First-principles data

orthorhombic Cu1 S3 Sr1 Y1 in No. 63, neutral strontium-on-yttrium antisite, 36-atom cell, μ_i = μ_i(pure element) by HSE06 (remark: doubtful: it includes the strain energy of another functional's geometry) → ΔE_f 2.83 eV